First-principles data

We ran PBEsol on r²SCAN+rVV10 geometries on a substrate-free Hf0.5Zr0.5O2 film with a thickness of 6 cation layers, cut parallel to the (111) plane of the polar Pca21 crystal (polar axis c, Hf and Zr in alternate planes, with 1 × (OH⁻ added on the positive face and H⁺ added on the negative face), doped with 2 Y for Hf and 1 O vacancy per 45 Å² cell, dopants in the outermost cation layer at the polarization's positive face) (remark: the same calculation in r2SCAN+rVV10 missed its lab check; includes a lasting rearrangement of the host; the doped film is only metastable with the dopants in the middle) and found that its segregation energy from the film's middle (negative if favorable) is -1.092 eV per Y.